{"formula": "Ge4 Ni3 Pt1 Sr2", "sg": "P-4m2, no. 115", "xc": "r2SCAN meta-GGA", "Ni 3d PDOS per atom integrated over occupied states": 8.9, "occupied Ni 3d band center relative to the Fermi level [eV]": -1.88, "Pt 5d PDOS per atom integrated over occupied states": 9.0, "occupied Pt 5d band center relative to the Fermi level [eV]": -3.92, "Ge 4s PDOS per atom integrated over occupied states": 1.6, "occupied Ge 4s band center relative to the Fermi level [eV]": -8.82}
{"formula": "Au1 H4 Pd5", "sg": "C2/m, no. 12", "xc": "r2SCAN meta-GGA", "Pd 4d PDOS per atom integrated over occupied states": 9.3, "occupied Pd 4d band center relative to the Fermi level [eV]": -2.55, "Au 5d PDOS per atom integrated over occupied states": 9.8, "occupied Au 5d band center relative to the Fermi level [eV]": -3.74, "H 1s PDOS per atom integrated over occupied states": 1.1, "occupied H 1s band center relative to the Fermi level [eV]": -7.29}
{"formula": "CaAgZn2", "sg": "Cmcm", "xc": "r2SCAN meta-GGA", "Ag 4d PDOS per atom integrated over occupied states": 9.9, "occupied Ag 4d band center relative to the Fermi level [eV]": -5.24, "Zn 3d PDOS per atom integrated over occupied states": 10, "occupied Zn 3d band center relative to the Fermi level [eV]": -7.47}
{"formula": "O9 Re2 Sr3", "sg": "R-3m, no. 166", "xc": "r2SCAN meta-GGA", "Re 5d PDOS per atom integrated over occupied states": 4.1, "occupied Re 5d band center relative to the Fermi level [eV]": -6.47, "O 2p PDOS per atom integrated over occupied states": 5.0, "occupied O 2p band center relative to the Fermi level [eV]": -4.91}
{"formula": "Ba1 In1 Pd1", "sg": "Pbcm, no. 57", "xc": "r2SCAN meta-GGA", "In 5p PDOS per atom integrated over occupied states": 2.4, "occupied In 5p band center relative to the Fermi level [eV]": -2.24}
{"formula": "Cl6 Cu1 K1 Sn1", "sg": "P-31c, no. 163", "xc": "r²SCAN+rVV10", "Sn 5p PDOS per atom integrated over occupied states": 1.7, "Cl 3p PDOS per atom integrated over occupied states": 5.5, "chlorine 3p band centre (filled states only, valence band top at zero) [eV]": -4.08}
{"formula": "Au4 Ca2 Ga3 Mn1", "sg": "P-4m2, no. 115", "xc": "r2SCAN meta-GGA", "Ga 4p PDOS per atom integrated over occupied states": 2.8, "occupied Ga 4p band center relative to the Fermi level [eV]": -3.10}
{"formula": "YMg8Ni4", "sg": "I4/mmm", "xc": "r2SCAN meta-GGA", "Y 4d PDOS per atom integrated over occupied states": 2.7, "occupied Y 4d band center relative to the Fermi level [eV]": -1.65, "Ni 3d PDOS per atom integrated over occupied states": 9.1, "occupied Ni 3d band center relative to the Fermi level [eV]": -1.50}
{"formula": "Ac2 Cl2 Sn1", "sg": "P-3m1, no. 164", "xc": "r²SCAN+rVV10", "Ac 6d PDOS per atom integrated over occupied states": 1.7, "actinium 6d band centre (filled states only, valence band top at zero) [eV]": -2.60, "Ac 5f PDOS per atom integrated over occupied states": 0.3, "actinium 5f band centre (filled states only, valence band top at zero) [eV]": -2.99, "Sn 5s PDOS per atom integrated over occupied states": 1.3, "tin 5s band centre (filled states only, valence band top at zero) [eV]": -6.14}
{"formula": "As4 Hf1 Ni3 Pd1 Zr2", "sg": "Pm, no. 6", "xc": "r2SCAN meta-GGA", "Pd 4d PDOS per atom integrated over occupied states": 9.1, "occupied Pd 4d band center relative to the Fermi level [eV]": -4.17, "As 4s PDOS per atom integrated over occupied states": 1.5, "occupied As 4s band center relative to the Fermi level [eV]": -12.19, "As 4p PDOS per atom integrated over occupied states": 3.8, "occupied As 4p band center relative to the Fermi level [eV]": -4.34}
{"formula": "CrNi3As4", "sg": "P2/m", "xc": "r2SCAN meta-GGA", "As 4p PDOS per atom integrated over occupied states": 3.6, "occupied As 4p band center relative to the Fermi level [eV]": -4.15}
{"formula": "Cr2 O13 V4", "sg": "P2_1/c, no. 14", "xc": "r²SCAN+U", "Cr 3d PDOS per atom integrated over occupied states": 4.0, "chromium 3d band centre (filled states only, valence band top at zero) [eV]": -2.41, "V 3d PDOS per atom integrated over occupied states": 2.9, "vanadium 3d band centre (filled states only, valence band top at zero) [eV]": -4.20, "O 2p PDOS per atom integrated over occupied states": 4.8, "oxygen 2p band centre (filled states only, valence band top at zero) [eV]": -3.32}
{"formula": "C19H30I2N5Rh", "sg": "P1, no. 1", "xc": "r²SCAN+rVV10", "C 2p PDOS per atom integrated over occupied states": 2.9, "carbon 2p band centre (filled states only, valence band top at zero) [eV]": -5.29, "I 5p PDOS per atom integrated over occupied states": 5.6, "iodine 5p band centre (filled states only, valence band top at zero) [eV]": -0.69}
{"formula": "Al6 Ni5", "sg": "Immm, no. 71", "xc": "r2SCAN meta-GGA", "Ni 3d PDOS per atom integrated over occupied states": 9.0, "occupied Ni 3d band center relative to the Fermi level [eV]": -2.47, "Al 3p PDOS per atom integrated over occupied states": 2.3, "occupied Al 3p band center relative to the Fermi level [eV]": -4.30}
{"formula": "Ca2 Pd4 Sb3 Sn1", "sg": "P-4m2, no. 115", "xc": "r2SCAN meta-GGA", "Pd 4d PDOS per atom integrated over occupied states": 9.4, "occupied Pd 4d band center relative to the Fermi level [eV]": -3.38, "Sn 5s PDOS per atom integrated over occupied states": 1.5, "occupied Sn 5s band center relative to the Fermi level [eV]": -7.36, "Sn 5p PDOS per atom integrated over occupied states": 2.8, "occupied Sn 5p band center relative to the Fermi level [eV]": -3.26}
{"formula": "Au3 In1 Pd2", "sg": "Fddd, no. 70", "xc": "r2SCAN meta-GGA", "In 5p PDOS per atom integrated over occupied states": 2.2, "occupied In 5p band center relative to the Fermi level [eV]": -4.00}
{"formula": "Ba1 Mg2 O7 Ti2", "sg": "Imm2, no. 44", "xc": "r2SCAN meta-GGA", "Ba 5p PDOS per atom integrated over occupied states": 5.9, "barium 5p band centre (filled states only, valence band top at zero) [eV]": -10.34, "Ti 3d PDOS per atom integrated over occupied states": 2.0, "titanium 3d band centre (filled states only, valence band top at zero) [eV]": -3.18, "O 2p PDOS per atom integrated over occupied states": 5.1, "oxygen 2p band centre (filled states only, valence band top at zero) [eV]": -2.38}
{"formula": "C26H22N6S8", "sg": "P-1", "xc": "r²SCAN+rVV10", "C 2p PDOS per atom integrated over occupied states": 2.6, "occupied C 2p band center relative to the Fermi level [eV]": -6.26, "H 1s PDOS per atom integrated over occupied states": 0.6, "occupied H 1s band center relative to the Fermi level [eV]": -6.07, "N 2p PDOS per atom integrated over occupied states": 3.2, "occupied N 2p band center relative to the Fermi level [eV]": -5.07}
{"formula": "Co1 In1 Ru1 Ta1", "sg": "F-43m, no. 216", "xc": "r2SCAN meta-GGA", "In 5s PDOS per atom integrated over occupied states": 1.1, "occupied In 5s band center relative to the Fermi level [eV]": -7.19, "In 5p PDOS per atom integrated over occupied states": 2.5, "occupied In 5p band center relative to the Fermi level [eV]": -3.73}
{"formula": "LaFe2Ga2B", "sg": "P4/mmm", "xc": "r2SCAN meta-GGA", "Ga 4s PDOS per atom integrated over occupied states": 1.1, "occupied Ga 4s band center relative to the Fermi level [eV]": -6.65, "Ga 4p PDOS per atom integrated over occupied states": 2.2, "occupied Ga 4p band center relative to the Fermi level [eV]": -2.86, "B 2p PDOS per atom integrated over occupied states": 2.5, "occupied B 2p band center relative to the Fermi level [eV]": -3.20}
{"formula": "Bi1 Ca2 Ir1 O6", "sg": "P2_1/c, no. 14", "xc": "r2SCAN meta-GGA", "O 2p PDOS per atom integrated over occupied states": 5.1, "occupied O 2p band center relative to the Fermi level [eV]": -3.83}
{"formula": "SrPd3Cu2", "sg": "P6/mmm", "xc": "r2SCAN meta-GGA", "Pd 4d PDOS per atom integrated over occupied states": 9.5, "occupied Pd 4d band center relative to the Fermi level [eV]": -2.55, "Cu 3d PDOS per atom integrated over occupied states": 9.8, "occupied Cu 3d band center relative to the Fermi level [eV]": -2.24}
{"formula": "C20H10F4I2N4", "sg": "P-1, no. 2", "xc": "r²SCAN+rVV10", "I 5p PDOS per atom integrated over occupied states": 4.8, "iodine 5p band centre (filled states only, valence band top at zero) [eV]": -1.71, "F 2p PDOS per atom integrated over occupied states": 5.2, "fluorine 2p band centre (filled states only, valence band top at zero) [eV]": -6.33}
{"formula": "B2 Co2 Ta1", "sg": "P2_1/m, no. 11", "xc": "r2SCAN meta-GGA", "Ta 5d PDOS per atom integrated over occupied states": 3.9, "occupied Ta 5d band center relative to the Fermi level [eV]": -3.32, "Co 3d PDOS per atom integrated over occupied states": 7.8, "occupied Co 3d band center relative to the Fermi level [eV]": -2.35, "B 2p PDOS per atom integrated over occupied states": 2.7, "occupied B 2p band center relative to the Fermi level [eV]": -4.56}
{"formula": "Br4 Cl1 In5", "sg": "R-3m, no. 166", "xc": "r²SCAN+rVV10", "In 5s PDOS per atom integrated over occupied states": 1.9, "indium 5s band centre (filled states only, valence band top at zero) [eV]": -3.18, "In 5p PDOS per atom integrated over occupied states": 0.8, "Br 4p PDOS per atom integrated over occupied states": 5.3, "bromine 4p band centre (filled states only, valence band top at zero) [eV]": -3.33, "Cl 3p PDOS per atom integrated over occupied states": 5.4}
{"formula": "C1 N2 O2 V2", "sg": "P-3m1, no. 164", "xc": "r2SCAN meta-GGA", "V 3d PDOS per atom integrated over occupied states": 3.2, "vanadium 3d band centre (filled states only, valence band top at zero) [eV]": -2.61, "C 2p PDOS per atom integrated over occupied states": 1.9, "carbon 2p band centre (filled states only, valence band top at zero) [eV]": -6.81, "O 2p PDOS per atom integrated over occupied states": 4.9, "oxygen 2p band centre (filled states only, valence band top at zero) [eV]": -5.24}
{"formula": "La2 Ni1 Np1 S5", "sg": "Cmc2_1, no. 36", "xc": "r2SCAN meta-GGA", "La 5d PDOS per atom integrated over occupied states": 1.8, "La 4f PDOS per atom integrated over occupied states": 0.2, "occupied La 4f band center relative to the Fermi level [eV]": -2.61, "Ni 3d PDOS per atom integrated over occupied states": 8.7, "occupied Ni 3d band center relative to the Fermi level [eV]": -1.91, "Np 6d PDOS per atom integrated over occupied states": 2.1}
{"formula": "Al1 Ba1 F1 Ge1", "sg": "P4/nmm, no. 129", "xc": "r2SCAN meta-GGA", "Ba 5p PDOS per atom integrated over occupied states": 5.9, "occupied Ba 5p band center relative to the Fermi level [eV]": -13.53, "Al 3p PDOS per atom integrated over occupied states": 1.9, "occupied Al 3p band center relative to the Fermi level [eV]": -4.53, "Ge 4s PDOS per atom integrated over occupied states": 1.4, "occupied Ge 4s band center relative to the Fermi level [eV]": -7.92}
{"formula": "SeS", "sg": "P1", "xc": "r²SCAN+rVV10", "Se 4p PDOS per atom integrated over occupied states": 4.0, "selenium 4p band centre (filled states only, valence band top at zero) [eV]": -3.27, "S 3p PDOS per atom integrated over occupied states": 4.2, "sulfur 3p band centre (filled states only, valence band top at zero) [eV]": -3.71}
{"formula": "B2 Pd7 Sr3", "sg": "R-3m, no. 166", "xc": "r2SCAN meta-GGA", "Pd 4d PDOS per atom integrated over occupied states": 9.3, "occupied Pd 4d band center relative to the Fermi level [eV]": -3.35, "B 2p PDOS per atom integrated over occupied states": 2.4, "occupied B 2p band center relative to the Fermi level [eV]": -4.43}
{"formula": "La3 Mg2 Zn1", "sg": "P4/mmm, no. 123", "xc": "r2SCAN meta-GGA", "La 5d PDOS per atom integrated over occupied states": 2.7, "occupied La 5d band center relative to the Fermi level [eV]": -1.20, "La 4f PDOS per atom integrated over occupied states": 0.1, "occupied La 4f band center relative to the Fermi level [eV]": -0.73, "Zn 3d PDOS per atom integrated over occupied states": 9.9, "occupied Zn 3d band center relative to the Fermi level [eV]": -7.12}
{"formula": "Co2 Ho1 In1", "sg": "Pmma, no. 51", "xc": "r2SCAN meta-GGA", "In 5p PDOS per atom integrated over occupied states": 2.4, "occupied In 5p band center relative to the Fermi level [eV]": -2.83}